First-principles data

- Al2Ga2InP3Sb2 (C2, monoclinic): MS2 (remark: doubtful: it includes the strain energy of another functional's geometry) enthalpy of mixing ΔH_mix from the Imm2 end members In3Al2P3Sb2 and Ga3Al2P3Sb2 3.184 meV/atom